formula  space group  case  functional  change in total relaxation volume on association of the two defects [Å^3]  maximum host-atom displacement [Å]  q_Bader(Mo) [e]  nearest Mo–Cu separation [Å]  off-center displacement of Mo [Å]  q_Bader(O) [e]
copper (Cu)  Fm3̄m  pair of substitutional molybdenum (replacing copper) and interstitial oxygen atoms, supercell of 108 sites, pair distance 1.91 Å, 4 shared host neighbours, O with 5 neighbouring Cu  r²SCAN  0.1  0.22  0.81  2.54  0.10  -1.14